First-principles data

Within optB88-vdW, a neutral P vacancy in GaP in R-3m (under +0.75% of biaxial strain in the (0001) plane, 28-atom cell, Ga-rich) (remark: doubtful: it includes the strain energy of another functional's geometry) is found to have an E<sub>form</sub> of 1.55 eV. Within DFT (PBE), a neutral O vacancy defect (Vac<sub>O</sub>) (site 1 of 3) in tungsten titanium oxide (WTi<sub>3</sub>O<sub>8</sub>) in #65 (24-atom host supercell, chemical potentials taken from the elemental phases) is found to have an E<sub>form</sub> of 5.03 eV. Neutral interstitial Cu (Cu<sub>i</sub>) in Zr<sub>3</sub>Si<sub>3</sub>N<sub>8</sub> in #146 (28-atom host supercell, chemical potentials taken from the elemental phases) was studied in r2SCAN meta-GGA (remark: doubtful: it includes the strain energy of another functional's geometry), where its E<sub>form</sub> equals 3.65 eV. Neutral Se on the S site (Se<sub>S</sub>) (next to 1 Cd and 3 Hg) in Hg<sub>2</sub>Cd<sub>4</sub>S<sub>3</sub>Se<sub>3</sub> in #156 (36-atom host supercell, chemical potentials taken from the elemental phases) was studied in PBE+D3(BJ) (remark: doubtful: it includes the strain energy of another functional's geometry), where its E<sub>form</sub> equals 0.18 eV.